Al₄S₇Zn (space group Pmn2₁) by r2SCAN+rVV10 => root-mean-square displacement of zinc atoms along a at 298 K 0.110 Å, u_rms(Zn) along b at 298 K 0.175 Å, rms thermal displacement of Zn atoms parallel to c at 298 K 0.106 Å, root-mean-square displacement of aluminum atoms along a at 298 K 0.102 Å, u_rms(Al) along b at 298 K 0.104 Å, rms thermal displacement of Al atoms parallel to c at 298 K 0.097 Å
Mn₂O₆SnZn (space group R3) by r2SCAN+U => rms thermal displacement of O atoms parallel to c at 298 K 0.081 Å, √⟨u_⊥c²⟩ of O at 298 K 0.074 Å
SrAg2TiS4 (space group I222) by DFT (r2SCAN) => root-mean-square displacement of silver atoms along a at 298 K 0.159 Å, u_rms(Ag) along b at 298 K 0.161 Å, rms thermal displacement of Ag atoms parallel to c at 298 K 0.204 Å, root-mean-square displacement of strontium atoms along a at 298 K 0.155 Å, u_rms(Sr) along b at 298 K 0.144 Å, rms thermal displacement of Sr atoms parallel to c at 298 K 0.117 Å
B₂O₉S₂ (space group C2) by r2SCAN+rVV10 => root-mean-square displacement of oxygen atoms along a at 298 K 0.090 Å, u_rms(O) along b at 298 K 0.087 Å, rms thermal displacement of O atoms parallel to c at 298 K 0.102 Å
PrBS3 (space group Pna21) by DFT (r2SCAN) => root-mean-square displacement of sulfur atoms along a at 298 K 0.109 Å, u_rms(S) along b at 298 K 0.102 Å, rms thermal displacement of S atoms parallel to c at 298 K 0.096 Å
Sr2MnZrS5 (space group Cmc21) by DFT (r2SCAN) => root-mean-square displacement of zirconium atoms along a at 298 K 0.093 Å, u_rms(Zr) along b at 298 K 0.090 Å, rms thermal displacement of Zr atoms parallel to c at 298 K 0.106 Å, root-mean-square displacement of sulfur atoms along a at 298 K 0.092 Å, u_rms(S) along b at 298 K 0.098 Å, rms thermal displacement of S atoms parallel to c at 298 K 0.104 Å
Cu2CdGeTe2Se2 (space group Fmm2) by r2SCAN+rVV10 => root-mean-square displacement of copper atoms along a at 298 K 0.135 Å, u_rms(Cu) along b at 298 K 0.138 Å, rms thermal displacement of Cu atoms parallel to c at 298 K 0.142 Å, root-mean-square displacement of cadmium atoms along a at 298 K 0.137 Å, u_rms(Cd) along b at 298 K 0.132 Å, rms thermal displacement of Cd atoms parallel to c at 298 K 0.142 Å
F₄Rh (space group P2₁/c) by r2SCAN+rVV10 => root-mean-square displacement of rhodium atoms along a at 298 K 0.093 Å, u_rms(Rh) along b at 298 K 0.080 Å, rms thermal displacement of Rh atoms parallel to c at 298 K 0.071 Å, root-mean-square displacement of fluorine atoms along a at 298 K 0.118 Å, u_rms(F) along b at 298 K 0.121 Å, rms thermal displacement of F atoms parallel to c at 298 K 0.116 Å